DFT results

HSE06 predicts that triclinic Hg2VO3 [P-1, triclinic] (carriers: holes) has a HSE06 hole effective mass along the lightest direction of 0.30 m0, a mh* in the heaviest direction (HSE06) of 12.6 m0, an assured HSE06 hole DOS effective mass of 1.60 m0, a valence-band Nv*K* at the HSE06 level of 4.4, an assured hole complexity factor calculated with the HSE06 hybrid functional of 4.4 and a minimum vertical separation between the two highest valence bands near the VBM (HSE06) of 1.82 eV.